SnY6Te3S2 (C2/m, monoclinic) by r2SCAN+rVV10 -> interband ε2 (3 eV) 6.9, interband ε2 (5 eV) 7.8
rhombohedral barium bismuth oxide (R-3, rhombohedral) by DFT (r2SCAN) -> gap slope with pressure 1.7 meV/GPa, theoretical gap slope with log volume -0.20 eV, theoretical least direct gap slope with log volume -1.11 eV, hydrostatic bulk modulus 119 GPa; vs experimental value: BaBiO3 (C2/m): bulk modulus = 157 GPa (high-pressure X-ray diffraction)
silicon oxide phosphate (R-3, rhombohedral) by DFT (r2SCAN) -> electron effective mass 0.55 electron masses
PdSe2S4Cl2 (P-1, triclinic) by r2SCAN+rVV10 -> field gradient Vzz (Se) -41.1 ×10²¹ V/m², field gradient's asymmetry (Se) 0.26, field gradient Vzz (Cl) 18.8 ×10²¹ V/m², field gradient's asymmetry (Cl) 0.13, quadrupole coupling size (Cl) 37.1 MHz, highest NQR line (Cl) 18.6 MHz
Ba5PtAs2O (Cmc21) by r2SCAN+rVV10 -> electron density of states mass 3.5 m_e, effective density of conduction states at 300 K 1.6e+20 per cm³, distance to the next conduction band 0.00 eV, hole mass 0.82 m_e, hole density of states mass 1.3 m_e, effective density of valence states at 300 K 3.7e+19 per cm³
Sc5S6 (C2/m, monoclinic) by DFT (r2SCAN) -> plasma frequency 4.19 eV, rms Fermi velocity 5.52 ×10⁵ m/s, resistivity times mean free path 16.1 ×10⁻¹⁶ Ω m², lowest plasma frequency 3.75 eV, highest plasma frequency 4.73 eV, resistivity times mean free path along best axis 13.0 ×10⁻¹⁶ Ω m²
OsCa2N4 (P21, monoclinic) by DFT (r2SCAN) -> volume 15.8 Å³ per atom
AuPd2Fe (P4/mmm, tetragonal) by DFT (r2SCAN) -> formation energy -0.16 eV per atom
Ca3Ag2Ge2 (Pbcm) by DFT (r2SCAN) -> states at the Fermi level 0.15 per eV per atom
AgNpCl6 (C2/m) by r2SCAN+rVV10 shifted to the HSE06 gap -> refractive index at long wavelengths 2.50, electronic permittivity 6.24, refractive index at 589 nm 1.94, birefringence at long wavelengths 0.669, birefringence at 589 nm 0.331, onset of direct absorption at 1 per μm 0.63 eV
YPdAl (Pbcm) by DFT (r2SCAN) -> states at the Fermi level per eV per atom of its element (Y 4d) 0.94, states at the Fermi level per eV per atom of its element (Pd 4d) 0.17, states at the Fermi level per eV per atom of its element (Al 3p) 0.55
AuTi3CN (P-3m1, trigonal) by DFT (r2SCAN) -> bulk modulus 201 GPa
AlWCo2 (P4/mmm, tetragonal) by DFT (r2SCAN) -> absorption of a small sphere in water (400 to 700 nm) 11 μm²/μm³, absorption of a small sphere in water (700 to 1350 nm) 4.5 μm²/μm³
IrLaSi (P63/mmc, hexagonal) by DFT (r2SCAN) -> states at Fermi level with spin-orbit coupling 0.87 per eV per atom, cohesive energy with spin-orbit coupling 5.98 eV/atom
Sn2Co3S2 (R-3m, rhombohedral) by DFT (r2SCAN) -> absorption of a small sphere in water (400 to 700 nm) 10 μm²/μm³, absorption of a small sphere in water (700 to 1350 nm) 4.3 μm²/μm³
PuCuKS3 (Cmcm, orthorhombic) by DFT (r2SCAN) -> formation energy -1.51 eV per atom
AlTiRu2 (P4/mmm, tetragonal) by DFT (r2SCAN) -> shear modulus 104 GPa, Young's modulus 270 GPa, Poisson ratio 0.30, density 8.30 g/cm³, hydrostatic bulk modulus 226 GPa, universal anisotropy index 0.27
AlFe14W (P4/mmm, tetragonal) by DFT (r2SCAN) -> volume 12.0 Å³ per atom
Na2PdF4 (P21/c) by DFT (r2SCAN) -> hole mass (along a) 0.93 m_e, hole mass (normal to the ab plane) 24 m_e
Y3Sc2Ge3 (P63/mcm) by DFT (r2SCAN) -> field gradient Vzz (Ge) 7.18 ×10²¹ V/m², field gradient's asymmetry (Ge) 0.75, quadrupole coupling size (Ge) 34.0 MHz, highest NQR line (Ge) 5.40 MHz
EuPb2I6 (R-3m, rhombohedral) by r2SCAN+rVV10 -> electron density of states mass 0.52 m_e, effective density of conduction states at 300 K 9.4e+18 per cm³, distance to the next conduction band of its spin 0.08 eV, distance to the conduction bottom of the other spin 0.00 eV, hole mass 17 m_e, hole density of states mass 7.8 m_e
ZnAgLaSr (F-43m, cubic) by DFT (r2SCAN) -> states at the Fermi level 0.74 per eV per atom
Fe3Se8 (R-3) by DFT (r2SCAN) -> field gradient Vzz (Fe) 12.2 ×10²¹ V/m², field gradient's asymmetry (Fe) 0.24
RbCuPuBr6 (C2/c) by r2SCAN+U+rVV10 -> theoretical whole band gap of the insulating spin 2.45 eV